Computed values

* CaFeNiAs2 in I-4m2: r²SCAN nearest neighbours (Fe–As) 2.36 Å, nearest neighbours (Ni–As) 2.36 Å, nearest neighbours (Ca–As) 3.18 Å
* NdAu2Al2 in #129: r²SCAN nearest neighbours (Au–Al) 2.50 Å, nearest neighbours (Nd–Al) 3.35 Å
* Y2Pd2Sn in P4/mbm: r²SCAN nearest neighbours (Pd–Pd) 2.75 Å, nearest neighbours (Y–Pd) 2.84 Å, nearest neighbours (Pd–Sn) 3.02 Å
* C15H11NO2 in #2: r2SCAN+rVV10 nearest neighbours (C–H) 1.08 Å, nearest neighbours (C–O) 1.21 Å, nearest neighbours (C–C) 1.38 Å, nearest neighbours (C–N) 1.39 Å
* Rb2Cu(O2)Cl4 in #139: r2SCAN+rVV10 nearest neighbours (O–O) 1.21 Å, nearest neighbours (Cu–Cl) 2.27 Å, nearest neighbours (Rb–Cl) 3.37 Å
* C3H3F3N4 in P21/c: r2SCAN+rVV10 nearest neighbours (H–N) 1.01 Å, nearest neighbours (C–N) 1.31 Å, nearest neighbours (C–F) 1.34 Å
* MgZr2Pd3 in #164: r²SCAN nearest neighbours (Mg–Pd) 2.78 Å, nearest neighbours (Zr–Pd) 2.81 Å
* SrCa2PdPt8 in #166: r²SCAN nearest neighbours (Pd–Pt) 2.68 Å, nearest neighbours (Pt–Pt) 2.69 Å, nearest neighbours (Ca–Pt) 3.09 Å, nearest neighbours (Sr–Pt) 3.13 Å